First-principles data

When wz-GaN:Zn,Ge with 8.33% Zn and 8.33% Ge as percentages of all cation sites (stress-free, one quasi-random Ga40Zn4Ge4N48 cell, single domain) is calculated with HSE06 hybrid DFT (remark: not checked against measurements), the stiffness coefficient C11 is 356 GPa, the stiffness coefficient C12 is 131 GPa, the stiffness coefficient C13 is 96 GPa, the stiffness coefficient C33 is 384 GPa and the stiffness coefficient C44 is 97 GPa.

We ran rev-vdW-DF2 on 2L MoSSe (SeMoS–SMoSe, AbA BcB stacking) (sites lettered from the bottom, anions in capitals, in an applied vertical field D/ε0, positive upward, atoms held fixed, steps are vacuum above minus below, without the applied field's own drop) (remark: not checked against measurements) and found that its electrostatic potential step at D/ε_0 = 2 V/nm is 2110.5 mV.

When an In atom (bonded to 5 O and 1 H; to 5 O without the defect; 2.23 Å from the defect) at an O vacancy holding two H (charge +2; as one H on metal and a hydroxyl; the missing O was bonded to 2 In and 1 Ga; nearest metals Ga at 1.9 Å, In at 2.1 Å, In at 2.2 Å, Ga at 3.2 Å and Ga at 3.2 Å) in amorphous phase of In-Ga-Zn-O with 1:3:2 cation stoichiometry is calculated with r2SCAN meta-GGA (remark: such values missed their lab check, which had only other elements; a learned potential made the glass), the C_Q(¹¹⁵In) is 381 MHz and the asymmetry parameter η of the electric field gradient tensor is 0.74.

We ran r²SCAN+rVV10//rev-vdW-DF2 on PO on the Al/Rh-terminated (110) surface of RhAl (remark: the same calculation in rev-vdW-DF2 missed its lab check) and found that its energy of formation from H2O(g), PH3(g) and H2(g) is -1.43 eV.

We ran r2SCAN meta-GGA on an O atom (bonded to 2 In, 1 Ga and 1 Zn; 3.39 Å from the defect) at interstitial H (charge -1; as a hydroxyl; nearest metals Zn at 2.6 Å, Ga at 2.7 Å, In at 2.7 Å, Zn at 2.8 Å and Ga at 2.8 Å) in a-InGaZnO4 (remark: not checked against measurements; a learned potential made the glass; metals trap two of the electrons, and in HSE06 such forms are almost never as stable as charge +1; without the cell's charged background, about 0.2 eV higher per unit of positive charge; with the core hole its sign may differ) and found that its initial-state chemical shift of the O 1s binding energy from its mean in the defect-free film is 0.65 eV and its initial-state O 1s core-level binding energy shift relative to the same atom in the defect-free structure is -0.12 eV.

We ran DD-RSH-CAM on Nb substituting for Ge (Nb_Ge) in rhombohedral GeTe (remark: a charge may not be stable; this method missed its lab check) and found that its most positive stable charge is 1 e and its lower end of the stable charge-state range is 0.00 e.

We ran HSE06 ΔSCF on r²SCAN geometries on S substituting for O neighboring an O-site vacancy (S_O–V_O) in monoclinic HfO2 in P2_1/c, No. 14 (charge 0, on the O site with 3 Hf at 2.04 to 2.14 Å, atom: Hf with 5 O at 2.03 to 2.32 Å and 1 S at 2.36 Å, 2.2 Å from the defect) (remark: such values missed their lab check, which had only other elements; the frozen core may make Hf's shifts 10 to 20% too large) and found that its Hf 4f XPS chemical shift relative to the defect-free host is -1.09 eV.

When the reaction Si-H* + TiI4 → Si-I* + TiHI3 on Si(100)-(2×1):H with one H per dimer atom (1.18 nm² cell) is calculated with rev-vdW-DF2//r²SCAN+rVV10 (remark: r2SCAN+rVV10 missed its lab check on barriers), the barrier height measured from the adsorbed state is 1.03 eV and the TS energy relative to separated reactants is 0.57 eV.

When Ru at an interstitial site (Ru_i) in Si2ON2 in Cmc2_1, No. 36 is calculated with r2SCAN meta-GGA, the Ru–O nearest-neighbour bond length for charge +2 is 2.17 angstrom, the Ru–N nearest-neighbour bond length for charge +1 is 2.21 angstrom, the Ru–O nearest-neighbour bond length for charge 0 is 2.13 angstrom, the Ru–N nearest-neighbour bond length for charge -1 is 2.16 angstrom, the Ru–N nearest-neighbour bond length for charge -2 is 2.15 angstrom and the Ru–N nearest-neighbour bond length for charge -3 is 2.16 angstrom.

When a pseudomorphic Ta overlayer on Zr(0001) is calculated with RPBE (remark: the same calculation in r2SCAN+rVV10 missed its lab check on wetting; the slab's magnetism may be an artefact; a layer relaxed to another structure in this method), the E_buried − E_overlayer per film atom, for the first monolayer under the top substrate layer is -0.48 eV.

We ran transition-state theory on optB88-vdW//r²SCAN+rVV10 on the reaction C6H6 → C6H5* + H* (by C-H scission, with the H going to the surface's N) on clean TiN(100) surface (1.16 nm² cell, gas at 10 Pa) (remark: r2SCAN+rVV10 missed its lab check on sticking probabilities; its electronic state is in doubt; the product can fall back, so it assumes a further step that takes 1 s; with estimated vibrations) and found that its base-10 logarithm of the per-site net rate in s⁻¹ at 150 °C, assuming no competing reactions is -18.7, its base-10 logarithm of the per-site net rate in s⁻¹ at 250 °C, assuming no competing reactions is -17.3, its base-10 logarithm of the per-site net rate in s⁻¹ at 350 °C, assuming no competing reactions is -16.3 and its base-10 logarithm of the per-site net rate in s⁻¹ at 450 °C, assuming no competing reactions is -15.6.

We ran optB88-vdW//rev-vdW-DF2 on the elementary step CH2CCHC* + * → CHCCHC* + H* on Rh(111) (remark: the same calculation in rev-vdW-DF2 missed its lab check) and found that its forward barrier E_a,fwd, referenced to the adsorbed reactant is 0.85 eV.

We ran r²SCAN + harmonic transition-state theory on F interstitial migration in TaN in P-62m, No. 189 (on the way F takes a site of N and pushes that atom out, in the fastest direction, along [001]) (remark: not checked against measurements; a lower path may have been missed) and found that its base-10 logarithm of the diffusivity D (m²/s) at 100 °C is -67.0, its base-10 logarithm of the diffusivity D (m²/s) at 400 °C is -39.7, its base-10 logarithm of the diffusivity D (m²/s) at 800 °C is -27.1, its effective activation energy of diffusivity, −k_B d(ln D)/d(1/T), at 400 °C is 4.52 eV and its log₁₀[D₀/(m² s⁻¹)] at 400 °C is -5.8.

When Si(nPr)(OMe)3 adsorbed on bare α-MoO3(010) (coverage 0.77 per nm², reacted: split into SiC3H9O3 (on Mo and O) and C3H7O (with O from the surface, unbound), 1 Si-C bond opened) is calculated with rev-vdW-DF2//r²SCAN+rVV10 (remark: not checked against measurements; other products may be lower), the adsorption energy with surface reaction, referenced to the gas-phase molecule (exothermic negative) is -0.91 eV.

We ran r²SCAN+rVV10 on ZrO2 in the polar orthorhombic Pca2_1 phase ((111) film at +2% biaxial strain, single domain, axis 1 the long one and 3 along the polarization as counted from fluorite) and found that its piezoelectric tensor component e33 at fixed internal coordinates is 0.65 C/m², its internal-strain term of e33 is -2.27 C/m² and its elastic constant C33 without internal-strain relaxation is 410 GPa.

When gaseous MoFCl2 (name: dichlorofluoromolybdenum) is calculated with binary-encounter-Bethe (BEB) theory on Hartree-Fock orbitals with an ωB97M-V threshold (remark: not checked against measurements; Hartree-Fock's electronic state may differ from DFT's), the 10 eV total electron ionisation (EI) cross-section is 0.0319 Å², the 12 eV total electron ionisation (EI) cross-section is 0.163 Å², the 15 eV total electron ionisation (EI) cross-section is 1.02 Å², the 20 eV total electron ionisation (EI) cross-section is 3.47 Å², the 30 eV total electron ionisation (EI) cross-section is 6.96 Å² and the 50 eV total electron ionisation (EI) cross-section is 9.94 Å².

We ran r²SCAN on r²SCAN+rVV10 geometries on a C atom (bonded to 2 H, C and Cu) of gaseous (hexafluoroacetylacetonato)(vinyltrimethylsilane)copper (Cu(hfac)(vtms)) (isolated molecule) and found that its atoms-in-molecules (AIM) charge on C in the ground state is -0.10 e and its Bader charge on C in the core-hole state, including the charge of the hole is -1.20 e.

When the substitutional-interstitial F-H pair (F on the Cu site) in Cu in Fm-3m, No. 225 (108-site supercell, 4.36 Å apart, sharing no host neighbours, H beside 6 Cu) is calculated with PBEsol on rescaled r²SCAN geometries (remark: not checked against measurements), the E_bind (> 0 attractive, < 0 repulsive) is -0.020 eV.

When the C interstitial near the SiO2/4H-SiC(1-100) interface (1.1 Å into the amorphous SiO2 from interface 1, bonded to 1 C + 1 O at charge +2, bonded to 1 O + 2 Si at charge -2) is calculated with HSE06 hybrid DFT (remark: one site in one model), the total spin magnetic moment (q = 0) is 0.00 Bohr magnetons, the shortest bond length of the C atom, to O, charge state 0 is 1.261 angstrom and the intrinsic atomic orbital charge, C atom, q = 0 is 0.32 e.

We ran r²SCAN+rVV10 on a freestanding Hf0.5Zr0.5O2 membrane with (011) faces and 5 cation layers, derived from the polar oIII polymorph (Pca2_1) (polar axis c, Hf and Zr in alternate planes, bare) (remark: not checked against measurements; it may have no barrier to the lower form; only metastable) and found that its ECoN in cation layer 1 (numbered from the positive face of the polarization) is 5.3, its ECoN in cation layer 2 (numbered from the positive face of the polarization) is 6.7, its ECoN in cation layer 3 (numbered from the positive face of the polarization) is 6.4, its ECoN in cation layer 4 (numbered from the positive face of the polarization) is 6.4 and its ECoN in cation layer 5 (numbered from the positive face of the polarization) is 5.2.

We ran r2SCAN meta-GGA on Si substituting for Al neighboring an Al-site vacancy (Si_Al–V_Al) in corundum (Al2O3) (in its lowest form at each charge) (remark: the supercell may bias an open shell's anisotropy; not checked against measurements) and found that its strain derivative of the defect formation energy, dE_f/dε, for biaxial tension in the (001) plane, q = -1, E_F at the VBM is 36 meV/%, its lowest slope of formation energy vs. tensile strain among defect orientations, uniaxial stress along [100], charge -1, Fermi level at the valence band maximum is 4 meV/% and its max ∂E_form/∂ε for [100] uniaxial stress, tension positive, maximum taken over orientations, charge state q = -1, ε_F = VBM is 25 meV/%.

We ran HSE06-D3(BJ)//r²SCAN+rVV10 on the reaction N-H* + SiMe2Cl2 → N-SiMe2Cl* + HCl (SiMe2Cl2 = dichlorodimethylsilane) on a-Si3N4 with an areal density of 4.3 per nm² for NH2 and 4.3 per nm² for NH (1.16 nm² cell) (remark: not checked against measurements; its edge-sharing tetrahedra may be unusually reactive; one patch of a glass that a learned potential made; other bonds change too; the slab has a lower form) and found that its ΔE, separated reactants → separated products is -0.39 eV.

When the Σ59 (7-13)[11-2] symmetric tilt grain boundary in diamond-cubic Ge is calculated with DFT (PBEsol) (remark: not checked against measurements; the cut leaves faces that lie above the crystal's plain ones), the work of separation of the interface is 1.68 J/m².

When a Hf atom (in C6H19HfN4; bonded to 3 N, and to 2 O of the surface) of the adsorbed product of the step O-Hf(NEtMe)3* + N2H4 → O-Hf(NEtMe)2(NHNH2)* + HNEtMe (earlier: Hf(NEtMe)4 binds at O-H and loses NEtMe as HNEtMe) on α-cristobalite SiO2(101) surface with 4.9 single silanol groups per nm² (coverage 0.61 per nm²) is calculated with r²SCAN ΔSCF on r²SCAN+rVV10 geometries (remark: not checked against measurements; the product may have lower forms; less sure for a transition metal in a compound), the Hf 4f7/2 core-level shift with respect to Hf bound to 4 N in gas-phase TEMAH is 1.02 eV, the initial-state part of the Hf 4f7/2 shift (relative to Hf bonded to 4 N in gaseous Hf(NEtMe)4) is 1.36 eV and the final-state (screening) part of the Hf 4f7/2 shift (relative to Hf bonded to 4 N in gaseous Hf(NEtMe)4) is -0.34 eV.

We ran r²SCAN + Landauer transport on the bcc Mo(001) / Al-terminated θ-CuAl2(001) junction (listed from the bottom up, matched at 4:1 surface cells, strained by up to 2.5%, each crystal's close-packed rows turned from the last one's by 45°) (remark: this method missed its lab check on sharp joins of pure metals; an idealized interface; it has moments that may be an artifact) and found that its Sharvin-corrected specific resistance is 4.50 fΩ m², its average electron reflection coefficient, incident from the bottom Mo is 85.6 %, its average electron reflection probability on incidence from the upper CuAl2 is 82.4 % and its Landauer G/A is 0.1867 ×10¹⁵ S/m².

When a threefold-coordinated Si atom (O_3≡Si•) near the interface of SiO2 on Si(001) (model 4) (3.3 Å into the amorphous SiO2 from interface 1, total charge 0, reaction: Si• + H2 → Si-H + H) is calculated with r2SCAN meta-GGA (remark: one path at one site in one model; the products have a lower arrangement; only H's modes are counted; the same calculation in HSE06 missed its lab check), the ZPE correction to E_a,fwd with ordinary hydrogen (protium) is -0.105 eV, the ΔE_ZPE‡ (forward, D) is -0.075 eV, the ZPVE correction to the reverse reaction barrier with H is -0.053 eV, the ΔE_ZPE,rev (D) is -0.038 eV, the zero-point energy contribution to ΔE of reaction, with hydrogen is -0.052 eV and the change in reaction energy due to zero-point energy, deuterated is -0.037 eV.

When the P + Se system (two neutral atoms in free space) (lowest electronic state found, relative to the separate atoms) is calculated with scalar-relativistic r²SCAN (remark: not checked against measurements), the interatomic potential at 1.1 Å is 58.79 eV, the interatomic potential at 1.2 Å is 37.35 eV, the interatomic potential at 1.3 Å is 22.45 eV, the interatomic potential at 1.4 Å is 12.32 eV, the interatomic potential at 1.5 Å is 5.624 eV and the interatomic potential at 1.6 Å is 1.329 eV.

We ran r²SCAN+rVV10 on the reaction Ru(CO)* → Ru(CO)(g) at the added Ru atom (originally bonded to 3 Ru) on Ru(0001) with one atom added on the surface (1.57 nm² cell) (remark: not checked against measurements; its electronic state is in doubt) and found that its energy to desorb the etch product is 4.41 eV.

When the SiF⁺ + CF3 + 2e⁻ channel in electron ionization of gas-phase Si(CF3)F is calculated with CCSD(T)//ωB97X-D3(BJ) (remark: not checked against measurements), the thermochemical threshold at 0 K is 10.39 eV.

When a Ga atom (bonded to 4 O; 3.61 Å from the defect) at an O vacancy (charge 0; the missing O was bonded to 2 Ga and 2 Zn; nearest metals Ga at 1.5 Å, Ga at 1.7 Å, Zn at 2.5 Å, Zn at 2.6 Å and Ga at 3.3 Å) in amorphous Ga-Zn-O with Ga:Zn = 5:1 is calculated with LAK on r²SCAN geometries (remark: such values missed their lab check; a learned potential made the glass), the gallium-71 quadrupolar coupling C_Q is 9.4 MHz.

When the reaction Mg* + TiCl4(g) → [1 Ti in Mg's place, with 2 Cl adsorbed]* + MgCl2(g) at a top Mg atom (originally bonded to 5 O) on clean MgO(100) surface (1.41 nm² cell) is calculated with r²SCAN+rVV10 (remark: not checked against measurements), the reaction energy of the conversion is -0.56 eV.

When an Al atom (bonded to 3 N at 1.89 to 1.98 Å and 1 Ga at 2.68 Å; 1.8 Å from the defect's centre; 6.2 Å into the Al0.25Ga0.75N from the interface at the Ga face (0001) of Al0.25Ga0.75N) at an N vacancy (charge -1; 6.1 Å into the Al0.25Ga0.75N from the interface at the N face (000-1) of Al0.25Ga0.75N) in a stack of Al2O3 on Al0.25Ga0.75N(0001) is calculated with HSE06 hybrid DFT (remark: one small model of the interface; the glass has partly ordered), the net charge on Al from ground-state IAO population analysis is 0.84 e.